Calculated properties

| compound | case | method | remark | result |
|---|---|---|---|---|
| V_O defect in the interface region of SiO<sub>2</sub> on Si(110) | 4.7 Å into the amorphous SiO2 from interface 2, at a site bonded to 2 Si | DFT (r2SCAN) | one site in one model; one charge is only metastable; the same calculation in HSE06 missed its lab check | E(+2/0) − E<sub>V</sub>, with E<sub>V</sub> of Si -1.21 eV; E(+1/0) − E<sub>V</sub>, with E<sub>V</sub> of Si -2.63 eV |
| •Si≡Si2O dangling-bond center close to the interface in HfO<sub>2</sub>/nitrided SiO<sub>2</sub>/Si(001) | 0.4 Å into the Si from interface 4, the lower (001) face of Si against SiO2 | hybrid DFT (HSE06) | one site in one model; this method failed its lab check | E(0/-1) − E<sub>V</sub>, with E<sub>V</sub> of Si 1.09 eV; thermodynamic transition level (0/-1), energy below the conduction band minimum of Si 0.04 eV; (0/-1) charge transition level above the a-HfO<sub>2</sub> VBM 4.22 eV; thermodynamic transition level (0/-1), energy below the conduction band minimum of amorphous HfO<sub>2</sub> 1.33 eV; (0/-1) charge transition level above the a-SiO<sub>2</sub> VBM 5.04 eV; thermodynamic transition level (0/-1), energy below the conduction band minimum of amorphous SiO<sub>2</sub> 2.43 eV |